crystal	space group	functional	shear modulus (Hill average) [GPa]	Young's modulus (Hill average) [GPa]	elastic constant C11 [GPa]	elastic constant C12 [GPa]	elastic constant C44 [GPa]
ZnTiCl6	Fm-3m	PBEsol	19.51	51.43	84.45	28.44	15.27